Compound	System	Method	Mean Born effective charge of Ga [e]	Mean Born effective charge of Zr [e]	Mean Born effective charge of O [e]
polar orthorhombic (Pca21) ZrO2 with Ga on 6.25% of the cation sites and compensating vacancies on 1.56% of the O sites	(111) film at +1% biaxial strain, one quasi-random Zr30Ga2O63 cell	r²SCAN+rVV10	3.50	5.34	-2.65